Computed values

r2SCAN meta-GGA gives a Ga atom (bonded to 4 O at 1.81 to 1.84 Å) in amorphous indium-gallium oxide (1:5 In:Ga) (defect-free, melt-quenched sample 5) (remark: such values missed their lab check; a learned potential made the glass) a ⁷¹Ga QCC (C_Q) of 10.6 MHz and a ηQ of 0.29.
r2SCAN+rVV10//rev-vdW-DF2 predicts that cleavage of Al(CH3)2BrCl* into Al(CH3)2Cl* + Br* on a D0₂₃ ZrAl3(110) slab terminated by Al (remark: the same calculation in rev-vdW-DF2 missed its lab check; DFT didn't follow the whole path) has an activation energy (Ea) relative to the adsorbed reactant state of 0.48 eV.
DD-PBE0 on HSE06 geometries predicts that Ge on Si's site next to S on O's site in alpha-quartz SiO2 in P3221 (charge -1, spin 1/2, about C1 symmetry, nucleus: O with 1 Si at 1.59 Å and 1 Ge at 1.81 Å, 1.81 Å from the atom with the most spin) (remark: a lower, rearranged state exists) has a ¹⁷O Fermi contact term of -34.2 MHz, an anisotropic part b of the ¹⁷O hyperfine interaction (A∥ = a_iso + 2b) of -4.66 MHz, a ¹⁷O quadrupolar coupling constant CQ of -5.70 MHz and a net spin within the atom's Voronoi cell of 0.027 electrons.
r2SCAN meta-GGA predicts that Ta on W's site in W2C in P-31m has a Bader charge on Ta of 1.41 e, a Ta site moment, m(Ta) of 0 μB, a V_rel of 1.7 Å3 and a shortest tantalum-carbon distance of 2.14 Å.
r2SCAN meta-GGA gives an O atom (bonded to 3 Ga at 1.87 to 1.96 Å) in amorphous gallium-zinc oxide (2:1 Ga:Zn) (defect-free, melt-quenched sample 4) (remark: such values missed their lab check; a learned potential made the glass) a ¹⁷O quadrupolar coupling constant C_Q of 5.25 MHz and a ηQ of 0.14.
ωB97M-V/C-PCM//B3LYP-D4 gives Sn-O scission by HF(aq) in Sn(OH)3-OSn(OH)2CH3 (Sn-oxo resist cluster model) (3 extra explicit H2O, [etchant] = 1 M, incoming ligand coordinates to the metal first) (remark: this method missed its lab check; the metal has fewer neighbors than in many solids, so may react far more easily than its film; the metal may hold too few waters; ωB97M-V's barriers on metals are below measured ones; forms with a further bridge, which can be much lower, were left out) a Gibbs free energy barrier at 25 °C (largest rise from the reactants or any preceding minimum) of 37.0 kJ mol⁻¹ and a log₁₀(k_TST/s⁻¹) per bond (25 °C, [etchant] = 1 M) of 6.3.
r2SCAN molecular dynamics predicts that the recoil ejection of Hf(NH2) from the surface of amino-functionalized m-HfO2(001) with bridging NH2 at 3.8 per nm² and bridging OH at 3.8 per nm² (single trajectory, E_recoil = 14.65 eV, Hf(NH2) with its bridging ligands kicked collectively along the outward normal, 5 Hf–O + 1 N–Hf bonds to the surface, Hf depth 2.15 Å below the top atom, cell area 1.06 nm², 0 K, leaving fragment = kicked atoms + ligands still attached − any lost) (remark: may be off, as the trajectory didn't conserve energy well) has a maximum force holding the departing fragment back of 5.96 eV/Å and a Δz of the departing fragment at the maximum restoring force of 0.49 Å.
PBEsol on HSE06 geometries gives Co substituting for Si (Co_Si) in beta-carborundum (3C polytype, charge -1, spin 2, about D2d symmetry, nucleus: Si with 4 C at 1.85 to 1.90 Å, 3.07 Å from the atom with the most spin, mean of 4 alike) (remark: not a gapped ground state in this method) a net spin within the atom's Voronoi cell of 0.028 electrons.
RPBE on r2SCAN geometries gives interstitial He at the intrinsic stacking fault on (111) in Pt in Fm-3m (remark: not checked against measurements) an E_seg at the most favorable fault site, negative for attraction to the fault of -0.696 eV.
ωB97M-V/SMD//B3LYP-D4 predicts that the third saddle point along the reaction coordinate for Ta–O cleavage by HF2⁻ in water (Ta2O5 modeled as a TaO(OH)2-OTaO(OH)2 cluster) (2 further explicit waters, etchant at 1 mol/L, a path on which the metal first binds the new group; at this point: Ta-O breaks) has a Ta-O Wiberg bond order (bond to the leaving group) of 0.03, an IAO partial charge of the central Ta of 2.00 e and a leaving-oxygen IAO charge of -0.79 e.
r2SCAN meta-GGA gives a K–F defect pair (K_Sn–F_O) in alpha-tin(II) oxide (charge 0, atom: F with 3 Sn at 2.31 to 2.37 Å, 1 K at 2.53 Å and 4 O at 2.61 to 2.83 Å, part of the defect) a F Bader charge q (ground state) of -0.83 e.
optB88-vdW//rev-vdW-DF2 gives scission of surface-bound CC(O)CO into surface-bound CCO and CO on Ir(100) (remark: not checked against measurements) a surface reaction energy ΔE, each adsorbate in its own cell of -1.60 eV.
PBE0-D3(BJ)//ωB97X-D3(BJ) gives the gas-phase dissociative electron attachment e⁻ + MnCp(C2Me2)(CO) → Mn(C2Me2)(CO)⁻ + Cp (C2Me2: 2-butyne) (remark: not checked against measurements; a ground state's spin is unsure) a thermochemical threshold at 0 K of 2.12 eV.
r2SCAN on r2SCAN+rVV10 geometries predicts that 2H-WSe2 (space group P63/mmc) with Ru replacing 4.17% of the W atoms (6.7×10²⁰ cm⁻³) (bulk layered crystal, periodic neutral dopants, undoped r2SCAN+rVV10 lattice, site symmetry mm2, no SOC) (remark: not checked against measurements; another form is close in energy, and other methods may prefer it) has a doping-induced shift of the lowest level of the split conduction band edge of -0.260 eV, a CB-edge spectral weight in the lowest split level of 15 %, an energy of the second-lowest split conduction-band-edge level in the doped crystal relative to the undoped edge of -0.118 eV, a Bloch spectral weight of the next-to-lowest level of the split CB edge of 17 %, a doping-induced conduction band edge shift ΔEc for the third split level from the bottom of -0.007 eV and a spectral weight of the third-lowest component of the split conduction band edge of 36 %.
HSE06 on r2SCAN+rVV10 geometries gives Sr/Zr co-doped zinc-blende AlN (4.17% Sr and 4.17% Zr, as fractions of cation sites) (relaxed lattice parameters and positions (zero stress), one Al44Sr2Zr2N48 SQS, no configurational averaging) (remark: this method missed its lab check) a calculated bandgap energy (counting any defect levels) of 2.96 eV.
HSE06 + one-dimensional multiphonon theory gives interstitial Al in α-Al2O3 in R-3c (net spin 1 μB at charge 0 and 0 μB at charge -1, in a metastable form at charge -1) (remark: a lower electronic state was found; such values missed their lab check badly, and real capture can be far faster) a direct multiphonon electron capture cross-section at 300 K, charge state 0 of 7.6e-16 cm², a direct multiphonon electron capture cross-section at 150 K, charge state 0 of 3.6e-16 cm², a direct multiphonon electron capture cross-section at 450 K, charge state 0 of 1.4e-15 cm², an electron trapping coefficient at 300 K via direct multiphonon emission, trap charge state 0 prior to capture of 1.4e-08 cm³/s and an Eσ for electron capture near 300 K, initial charge state q = 0 of 0.04 eV.
transition-state theory on HSE06-D3(BJ)//r2SCAN+rVV10 gives the reaction O-H* + O-AlMe(OiPr)* → (O)2Al(OiPr)* + CH4 (later ligand exchange; following O-H* + AlMe2(OiPr) → O-AlMe(OiPr)* + CH4; the grafted Al is bonded to one O and one OH of the surface) on OH-functionalized Si(100)-(2×1) with one OH/H pair on each dimer, identically oriented throughout the row (slab area 1.18 nm² per cell) (remark: r2SCAN+rVV10 missed its lab check on barriers) a log_10 of the elementary rate constant k in s⁻¹ for passage over the barrier at T = 100 °C of 2.5, a log_10 of the elementary rate constant k in s⁻¹ for passage over the barrier at T = 200 °C of 4.7, a log_10 of the elementary rate constant k in s⁻¹ for passage over the barrier at T = 300 °C of 6.1 and a log_10 of the elementary rate constant k in s⁻¹ for passage over the barrier at T = 400 °C of 7.1.
HSE06 on r2SCAN geometries predicts that a Zn atom (bonded to 4 O at 1.95 to 2.05 Å) in amorphous indium-zinc oxide (1:3 In:Zn) (defect-free, melt-quenched sample 6) (remark: such values missed their lab check; a learned potential made the glass) has a C_Q(⁶⁷Zn) of 18.5 MHz.
TASK on r2SCAN geometries gives germanium-doped InSb (F-43m) with a dopant concentration of 9.0×10²⁰ atoms/cm³ (6.25% of the indium replaced) (neutral dopant repeated periodically, cell clamped at the dopant-free r2SCAN+rVV10 lattice, SO coupling ignored) (remark: the same calculation in HSE06 missed its lab check) a calculated carrier-induced bandgap shift at matched electron density (undoped host, uniform neutralising background) of -0.019 eV.
DFT (PBEsol) gives a lone Ir adatom on bare wurtzite ZnO(10-10) (remark: the same calculation in r2SCAN+rVV10 missed its lab check on metal adatoms; the adatom is metastable, as it's lower once it enters or rearranges the surface) an energy of adsorption from the free atom (negative for stable adsorption) of -3.808 eV.
optB86b-vdW gives monolayer MoS2 on a polar monolayer of CuInP2Se6 (2×2 on 1×1 cells, the polar layer strained to fit, the polar layer's dipole towards MoS2, which lies on its side with the Cu) (remark: not checked against measurements; sensitive to the choice of valence shells) an interlayer adhesion energy of 21.97 meV/Å^2 and a van der Waals gap (distance between facing atomic planes) of 3.280 Å.
HSE06 hybrid DFT gives a La–La defect pair (La_Ca–La_Ca) in cubic calcium difluoride (ground-state structure at each charge state q) (remark: the pair may not be bound; not checked against measurements) a relaxation volume ΔV_rel of the +2 charge state, Fermi energy at the valence band edge of 23.4 Å3, a defect relaxation volume in charge state +2 at EF = E_CBM of 47.7 Å3, a minimum dE_f/dε over defect orientations for biaxial tensile strain in the (001) plane, q = +2, EF at the VBM of -183 meV/%, a max. slope of formation energy vs. (001) biaxial tensile strain across orientational variants of the defect, q = +2, EF = VBM of -178 meV/%, a rate of change of the formation energy with uniaxial-stress tensile strain along [110], q = +2, Fermi energy at the valence band edge, lowest value over orientations of -49 meV/% and a formation energy change per unit tensile strain under [110] uniaxial stress, highest value over orientations, q = +2, EF at the valence band maximum of -46 meV/%.
LAK on r2SCAN geometries gives an O atom (bonded to 2 In and 2 Zn; 2.91 Å from the defect) at an O vacancy holding two H (charge +2; as one H on metal and a hydroxyl; the missing O was bonded to 2 In and 2 Zn; nearest metals In at 1.9 Å, Zn at 2.1 Å, Zn at 2.2 Å, Ga at 3.1 Å and In at 3.2 Å) in amorphous In-Ga-Zn oxide (In:Ga:Zn = 1:1:4) (remark: such values missed their lab check; a learned potential made the glass) a ¹⁷O quadrupolar coupling constant C_Q of 3.19 MHz.
r2SCAN+rVV10 gives the SnSSe/GaSe (top/bottom) heterobilayer, AbbA CbA, SnSSe layer sequence S-Sn-Se from below (sites labeled bottom to top, uppercase for anions and lowercase for cations, strained to the same lattice parameter) (remark: not checked against measurements) a calculated bandgap energy of 0.67 eV.
RPBE//r2SCAN+rVV10 predicts that the reaction H* + H* → H2(g) (recombinative desorption) at two neighbouring top atoms (Ge-H and Sn-H) on Ge(111):H (periodic surface cell, 1.25 nm²) (remark: r2SCAN+rVV10 missed its lab check on barriers) has an activation energy Ea of 1.23 eV and a reverse barrier from the adsorbed products of 0.55 eV.
r2SCAN+rVV10 on rescaled PBEsol geometries predicts that atomic O_ads on the (111) face of Al (aluminium) in No. 225 (fcc-site O* at the step with 2 Al(terrace) and 1 Al(step foot) as bonded neighbors, 1 O* per 8.5 Å of close-packed B step (triangular microfacet), unreconstructed vicinal (332), 13.1 Å terraces) (remark: not checked against measurements) has a ΔE vs. lowest-energy terrace site of 0.14 eV.
LC-ωPBE-D3(BJ)/SMD//B3LYP-D4 predicts that the NH3-assisted hydrolysis of the Si–Si bond in the silicon cluster model SiF3-SiH3 in aqueous solution (with 3 extra explicit water molecules and 1 M etchant, via an associative route) (remark: this method missed its lab check) has a ΔG(separated reactants → reactant complex) at 25 °C of 29.0 kJ mol⁻¹, a Gibbs energy change at 25 °C on going from the separated reactants to transition state 1 (Si-O formation accompanied by 2 H transfers) of 31.4 kJ mol⁻¹, a ΔG(INT1, adduct) at 25 °C relative to separated reactants of -32.8 kJ mol⁻¹, a free energy of the second transition state (Si–Si bond breaking) with respect to the isolated reactants at 25 °C of 58.3 kJ mol⁻¹, a G_rel of intermediate 2 after bond scission and attachment of a new group to the center (25 °C, reference: separated reactants) of 43.9 kJ mol⁻¹ and a Gibbs free energy change at 25 °C from the separated reactants to the third transition state (2 H transfers) of 42.1 kJ mol⁻¹.
r2SCAN with half a core hole predicts that an O atom (neighbours Ga at 1.85 Å (which has 4 O), Ga at 1.90 Å (5 O), In at 2.12 Å (6 O); 3.77 Å from the defect) at an O vacancy (charge +2; the missing O was bonded to 2 Ga and 1 Zn; nearest metals Zn at 2.0 Å, Ga at 2.4 Å, Ga at 3.0 Å, Zn at 3.5 Å and In at 3.6 Å) in amorphous In-Ga-Zn-O (In:Ga:Zn = 1:4:1) (1 eV smearing, energy calibration from the experimental ZnO peak position) (remark: not checked against measurements; a learned potential made the glass) has an absolute height of the 1st of 3 peaks in the oxygen K-edge absorption spectrum of 1.04 Mb, a peak absorption cross section at the oxygen K edge (2nd peak out of 3) of 0.76 Mb and an O K-edge XAS peak height (absolute cross section, 3rd of 3 peaks) of 1.10 Mb.
LAK on r2SCAN geometries gives a Ga atom (neighbours O at 1.81, 1.85, 1.88 and 1.92 Å; nearest metal Ga at 2.99 Å; 1.99 Å from the defect) at an O vacancy (charge +2; the missing O was bonded to 3 Ga; nearest metals Ga at 2.0 Å, Ga at 2.2 Å, Ga at 2.6 Å, Ga at 3.1 Å and Ga at 3.4 Å) in amorphous Ga2O3 (remark: such values missed their lab check; a learned potential made the glass) a ⁷¹Ga QCC (C_Q) of 17.1 MHz and a ηQ of 0.61.
ωB97M-V//r2SCAN+rVV10 gives the ligand transfer Cl* + Zn(C2H5)2 → C2H5* + ZnCl(C2H5), which hands C2H5 to a top Zn atom (originally bonded to 4 Cl) on delta-ZnCl2 (100) (1.82 nm^2 surface supercell) (remark: r2SCAN+rVV10 missed its lab check on barriers; a lower path may exist; the saddle may be that of another motion) an activation barrier relative to the adsorbed state of 0.81 eV, an apparent activation barrier relative to the separated reactants of 0.22 eV, a barrier for the reverse step, starting from an intermediate of 0.15 eV and an effective activation energy Ea,eff (largest uphill climb from any state to a later one, desorption included) of 1.13 eV.
DFT (PBEsol) predicts that the band of the antisymmetric Si-C stretch of CH3 bonded to Si (mixed with the antisymmetric Si-N stretch of N bonded to three Si; the higher in wavenumber of 2 such; one mode per cell) at the reacting site after the step N-H* + SiMe3(NMe2) → N-SiMe3* + HNMe2 on amorphous Si3N4 surface carrying 4.3 × 10¹⁴ NH2/cm² and 4.3 × 10¹⁴ NH/cm² (supercell cross-section 1.2 nm²) (remark: such values missed their lab check in r2SCAN+rVV10; one small patch, and a learned potential made the glass; the product may have lower forms; less sure, as it couples to atoms that were held) has a harmonic wavenumber of 706 cm-1.
DD-RSH-CAM predicts that Ni at an interstitial site (Ni_i) in Si2ON2 (disilicon dinitride oxide) in No. 36 (remark: a lower state may be missing; less sure for a partly filled d or f shell; a charge may not be stable; the carriers may be the host's own; the host's gap may be too wide; this method missed its lab check) has a (2−/3−) thermodynamic transition level below the conduction band edge of 0.15 eV, a (3−/4−) thermodynamic transition level above the valence band edge of 8.12 eV and a (3−/4−) thermodynamic transition level below the conduction band edge of 0.01 eV.